Simulation summary

SrCa2Cd2 (space group P4/mbm) by r²SCAN => atomic volume 33.7 Å³/atom
Ba4Cd21Te5 (space group P321) by r2SCAN+rVV10 => atomic volume 28.3 Å³/atom